r2SCAN+rVV10 run on otherwise adsorbate-free InN(10-10) surface, reaction SiH3* → SiH2* + H* (decomposition of an adsorbed fragment; the group's H moves to a surface N atom that is two bonds from its site, and its Si atom bonds to a surface In atom that is three or more bonds from its site) at two bonded surface atoms (In-H and N-SiH3), 1.61 nm² cell (remark: this method missed its lab check on barriers) finished: activation energy = 1.22 eV
HISS run on 3C-silicon carbide, Al_{Si} center, net spin 1 μB at charge 0 and 0 μB at charge -1 (remark: such values missed their lab check) finished: vertical PL energy, conduction band electron captured by the defect at q = 0 = 1.85 eV, vertical optical ionization energy, hole to the valence band, initial charge state 0 = 0.90 eV
HISS run on a Ga vacancy near the interface of pseudomorphic Al0.5Ga0.5N on GaN(0001), 4.1 Å into the Al0.5Ga0.5N from interface 1, the Ga face, (0001), of GaN against Al0.5Ga0.5N, at a site bonded to 4 N (remark: one site in one model; the defect moves or rebonds away from this site; a broken-symmetry spin state; the same calculation in HSE06 missed its lab check) finished: effective correlation energy U (negative for negative-U behavior), charge state +2 = -1.25 eV, effective correlation energy U (negative for negative-U behavior), charge state +1 = 1.28 eV
ωB97M-V//ωB97X-D3(BJ) run on gaseous P(iPr)3, name: triisopropylphosphine finished: P 3p weight in the hole orbital created by vertical ionization = 67 %, C 2p weight in the hole orbital created by vertical ionization = 14 %, P 3s weight in the hole orbital created by vertical ionization = 11 %, H 1s weight in the hole orbital created by vertical ionization = 5 %, root-mean-square radius of the orbital emptied on vertical ionisation = 1.7 Å
HSE06 ΔSCF on r2SCAN geometries run on amorphous In-Ga-Zn oxide (In:Ga:Zn = 1:1:4), hydroxyl's O at an O vacancy holding two H (charge +2) (remark: a learned potential made the glass; some sites aren't minima in HSE06) finished: 1-standard-deviation spread of the O 1s XPS chemical shift over 6 sites = 0.49 eV
r2SCAN on HSE06 geometries run on hexagonal La2O3 (P-3m1), Al on La's site next to Y on La's site, charge +1, spin 1/2, about C1 symmetry, nucleus: Al with 4 O at 1.80 to 1.81 Å, part of the defect, 3.58 Å from the atom with the most spin (remark: a lower, rearranged state exists; the isotropic part lacks core polarization) finished: isotropic ²⁷Al HFCC = -0.51 MHz, b(²⁷Al) = (A∥ − A_iso)/2 = 0.37 MHz
HSE06 on r2SCAN geometries run on amorphous InGaZnO4 (cooled at 3 K/ps), Zn atom (bonded to 4 O; 2.18 Å from the defect) at an O vacancy (charge 0; the missing O was bonded to 2 In and 2 Zn; nearest metals In at 1.9 Å, In at 1.9 Å, Zn at 2.2 Å, Zn at 2.3 Å and Ga at 3.4 Å) (remark: such values missed their lab check; a learned potential made the glass) finished: ⁶⁷Zn quadrupole coupling constant (C_Q) = -26.0 MHz
LAK on r2SCAN geometries run on amorphous InZnO_x (In/Zn = 5/1), O atom (bonded to 4 In at 2.10 to 2.29 Å), defect-free, quenched sample 3 (remark: such values missed their lab check; a learned potential made the glass) finished: ¹⁷O quadrupole coupling constant (C_Q) = 2.44 MHz
binary-encounter-Bethe (BEB) theory on G0W0 levels//ωB97X-D3(BJ) run on gaseous AsH2Br, name: bromoarsine (remark: not checked against measurements) finished: electron ionization (EI) cross-section peak energy = 58 eV
LC-ωPBE-D3(BJ)/SMD//B3LYP-D4 run on breaking of the Si–O bond in the SiO2 model compound Si(OSiH3)3-OH by the HO2⁻ ion (its O–O bond remaining unbroken) under aqueous conditions, 3 further explicit waters, etchant at 1 mol/L, associative path (remark: this method missed its lab check) finished: ΔG of the product complex vs. separated reactants (25 °C) = 20.6 kJ mol⁻¹
HSE06 on r2SCAN geometries run on amorphous 3:2:1 indium-gallium-zinc oxide, O atom (bonded to 2 In, 1 Ga and 1 Zn; 3.06 Å from the defect) at an O vacancy holding one H (charge -1; as H on metal; the missing O was bonded to 1 In, 2 Ga and 1 Zn; nearest metals Ga at 1.8 Å, Ga at 2.2 Å, In at 2.5 Å, Ga at 3.0 Å and Zn at 3.2 Å) (remark: such values missed their lab check; a learned potential made the glass; it may ionize in a larger cell; metals trap two of the electrons, and in HSE06 such forms are almost never as stable as charge +1; includes a lasting rearrangement of the glass) finished: ¹⁷O quadrupole coupling constant (C_Q) = 3.18 MHz
r2SCAN ΔSCF run on gallium antimonide (GaSb), Te_{Sb} center, charge +1, atom: Ga with 3 Sb at 2.64 to 2.65 Å and 1 Te at 2.76 Å, 2.8 Å from the defect (remark: such values missed their lab check, which had only other elements; one k-point can split like atoms by about 0.3 eV) finished: change in gallium 2p binding energy from its perfect-crystal value = 0.47 eV, initial-state term of ΔEB(Ga 2p) (defective minus perfect crystal) = 0.43 eV, ΔEB(Ga 2p) due to final-state effects (vs. the pristine host) = 0.04 eV